Formula	Space group	Case	measured	Functional	Remark	Result
Sr2Ca2SbBiO	I4mm	-	-	r²SCAN	-	E_form -1.84 eV atom⁻¹
As2Ga2InN	Imm2	-	-	GGA-PBEsol	-	electronic density of states near the Fermi level (within about 0.4 eV) 0.103 states/eV per atom; polycrystalline shear modulus in the Voigt-Reuss-Hill approximation 40.07 GPa; Young's modulus E in the Hill approximation 103.7 GPa; isotropic Poisson ratio (VRH) 0.294; empirically estimated Vickers hardness 6.051 GPa
NbPd2	I4/mmm	(100) facet, d_slab = 10.0 Å	-	r²SCAN+D3(BJ)	-	surface energy γ 3.01 J/m^2
Ca2O4Sn	Pbam	point defect Se_Sn, 1 of 4 replaced	undoped Ca2O4Sn (Pbam): band gap = 5.05 eV	CAM-B3LYP	-	calculated largest spacing between adjacent energy levels near the Fermi level 6.649 eV; calculated HOMO-LUMO gap 6.649 eV
Al2C3Ta2Ti3	R3m	point defect Zn_Al (next to 6 Al, 3 Ta and 3 Ti), 1 of 8 replaced	-	r²SCAN+SOC	-	electronic density of states near the Fermi level (within about 0.4 eV) 0.331 states/eV per atom
FInO3Se	P2_1/m	(010) facet, d_slab = 10.2 Å	-	LDA	-	CBM depth below vacuum 4.80 eV
IrPd2Sn4	R-3m	(10-11) facet, d_slab = 10.8 Å	-	HSE	-	electronic density of states near the Fermi level (within about 0.2 eV) 0.411 states/eV per atom
Al2Ga4N5P	R3	point defect As_N (site 3 of 3), 1 of 10 replaced	-	HSE	-	calculated largest spacing between adjacent energy levels near the Fermi level 1.544 eV; calculated HOMO-LUMO gap 1.544 eV
CuHfInSe4	Imma	point defect Mn_Cu, 1 of 4 replaced	-	PBEsol+SOC	doubtful: the moment doesn't fit the electron count, so bands are partly filled on this k-mesh	total magnetic moment per cell 5.179 μ_B; maximum local spin moment 4.154 μ_B; highest atom-resolved orbital moment m_L in absolute value 0.016 μ_B
Ga3HfNi3Zr2	Amm2	-	-	GGA-PBEsol	-	electronic density of states near the Fermi level (within about 0.4 eV) 0.470 states/eV per atom; energy of mixing ΔE_mix (reference states: HfNiGa and ZrNiGa, both in space group P-62m) 0.252 meV atom⁻¹
Nb6IrSn	Pm-3	-	-	GGA-PBEsol	-	electronic density of states near the Fermi level (within about 0.4 eV) 1.039 states/eV per atom
Ba2UMnS6	Fm-3m	-	-	GGA-PBEsol	-	bulk modulus K 66 GPa
AlB3N4	P-43m	point defect V_N⁰, 64 atoms per supercell, pure elements as reference	-	N12	-	formation energy E_f 4.51 eV
Ag9GaIn2	P4/mmm	point defect He_i⁰, 24 atoms per supercell, pure elements as reference	-	PET-OMat-S (machine-learned potential)	-	formation energy E_f 1.77 eV
F6Li2Nb	P-31m	(10-10) facet, d_slab = 17.1 Å	-	HSE	-	electronic density of states near the Fermi level (within about 0.2 eV) 0.553 states/eV per atom
MgTi2O4	R3m	Se substituting for O (site 4 of 4), 1 in 16	-	GGA-PBEsol	-	electronic density of states near the Fermi level (within about 0.4 eV) 0.450 states/eV per atom